{"formula": "orthorhombic LiMn2Te2I", "sg": "#36", "xc": "r2SCAN", "D_calc [g cm⁻³]": 4.27, "E_coh per atom [eV per atom]": 3.09}
{"formula": "trigonal SrMg2N2", "sg": "#164", "xc": "HSE06+D3", "calculated smallest direct gap [eV]": 3.25, "D_calc [g cm⁻³]": 4.00}
{"formula": "LaCuSiS4", "sg": "Ama2", "xc": "HSE06", "calculated smallest direct gap [eV]": 2.73}
{"formula": "tetragonal EuCu2Si2", "sg": "#139", "xc": "r2SCAN", "D_calc [g cm⁻³]": 6.78, "E_coh per atom [eV per atom]": 4.36, "density of states at the Fermi energy [per eV per atom]": 0.59}
{"formula": "tetragonal CsHgBrCl2", "sg": "#127", "xc": "r2SCAN+rVV10", "calculated E_gap [eV]": 0.70}
{"formula": "hexagonal NiFe(CN2)2", "sg": "#187", "xc": "r2SCAN+rVV10", "mean altermagnetic band splitting [eV]": 0.001, "energy of the lowest non-altermagnetic order relative to the lowest altermagnetic order [meV per magnetic atom]": 25.3}
{"formula": "monoclinic CsSn2IrS6", "sg": "#12", "xc": "PBE", "D_calc [g cm⁻³]": 4.11, "E_coh per atom [eV per atom]": 3.96}
{"formula": "cubic Li3SbS4", "sg": "#215", "xc": "r2SCAN", "formation energy from the elements [eV per atom]": -0.90}
{"formula": "CsInH2", "sg": "Cmcm", "xc": "r2SCAN", "D_calc [g cm⁻³]": 3.90, "energy relative to the most stable decomposition products [meV per atom]": -46, "E_coh per atom [eV per atom]": 2.20}
{"formula": "tetragonal Sr2FeO3F", "sg": "#123", "xc": "r2SCAN+U", "calculated smallest direct gap [eV]": 2.63}
{"formula": "orthorhombic GdRhBe", "sg": "#62", "xc": "PBE", "largest site-resolved magnetic moment [μB]": 6.97, "saturation magnetisation μ_0M_s [T]": 0.00, "absolute DOS spin polarization at EF [%]": 0.0, "energy by which FM order is favored over the best competing order [meV per magnetic atom]": -3}
{"formula": "Ca4VO5", "sg": "R-3m", "xc": "r2SCAN", "volume [Å³ per atom]": 12.8}
{"formula": "monoclinic Ba3ZrO5", "sg": "#8", "xc": "HSE06", "calculated smallest direct gap [eV]": 4.66, "D_calc [g cm⁻³]": 5.87}
{"formula": "VMnNi2Sb2", "sg": "R3m", "xc": "r2SCAN+rVV10", "largest site-resolved magnetic moment [μB]": 3.93, "saturation magnetisation μ_0M_s [T]": 0.70, "absolute DOS spin polarization at EF [%]": 98, "energy by which FM order is favored over the best competing order [meV per magnetic atom]": 60}
{"formula": "AgMnCl3", "sg": "Pm-3m", "xc": "r2SCAN+U+rVV10", "volume [Å³ per atom]": 23.4}
{"formula": "Na2CdH4", "sg": "Fd-3m", "case": "element: H", "xc": "r2SCAN", "calculated Eg of the H-free host [eV]": 0.00}